Formula	Space group	Case	Method	Result
Ru2MoNb3	-	(010) film, ~13 Å slab cut parallel to {110} of the cubic parent structure, with Ir occupying the outermost Ru sites	DFT-LDA	density of states within about 0.2 eV of the Fermi level 0.670 states/eV per atom
BSe	R3m, No. 160	sheet, 4L	HSE06+D3	ionization potential 5.79 eV
Lu4Sr2BaO9	R32, No. 155	-	HSE	volume 15.8 Å³ per atom
Al2SrAs2(11-20)	P63/mmc, No. 194	6.0 Å slab	r²SCAN	mean distance to the nearest neighbour 2.544 Å; distance between the film's outermost nuclei 4.312 Å; shortest distance between two atoms 2.371 Å